Simulation summary

PBEsol predicts that CdZn3Te4 (space group P3m1, No. 156) (under biaxial strain of +1.2% in the (0001) plane) (remark: doubtful) has an εs of 11.7.

PBE predicts that RuRhAl2 (space group P4/mmm, No. 123) (+1% [110] uniaxial strain) has an a of 3.013 Å, a unit cell dimension c of 5.986 Å, a density ρ of 7.884 g cm⁻³, a mean nearest-neighbour distance of 2.582 Å, a minimum first-shell distance around Rh of 2.615 Å and a longest Rh bond length in the first coordination shell of 2.636 Å.

PET-OMat-S (machine-learned potential) predicts that RuNiCo2 (space group P4/mmm, No. 123) has a lowest q = 0 optical phonon frequency ν_opt (minus sign if imaginary) of 154.4 cm^-1.

PBEsol predicts that a 2D slab of Sn4S4Te3Se (in-plane εxx = εyy = +1%) (remark: doubtful) has a work function of 5.63 eV.

PET-OMAD-S (machine-learned potential) gives K3BiNb2O9 (space group P4mm) (+3.6% biaxial strain in the (001) plane, other dimensions held) an energy difference ΔE with respect to the unstrained lattice of 36.52 meV/atom and an average in-plane stress (σxx + σyy)/2 (tensile > 0) of 11.10 GPa.

PBE predicts that CuGaAsBr (space group I2_12_12_1, No. 24) has a longest As bond length in the first coordination shell of 2.423 Å.

LDA gives Ba2LaSbS6 (space group Fm-3m, No. 225) a density ρ of 4.556 g cm⁻³, a mean nearest-neighbour distance of 2.688 Å, an a of 10.20 Å and an average La-site bond length (6 nearest neighbors) of 2.672 Å.

non-SCC DFTB (tight binding) gives α-quartz SiO2 (space group P3_121, No. 152) (-3% biaxial (0001) strain at constant perpendicular cell length) an energy difference ΔE with respect to the unstrained lattice of 5.617 meV/atom and an average in-plane stress (σxx + σyy)/2 (tensile > 0) of -2.628 GPa.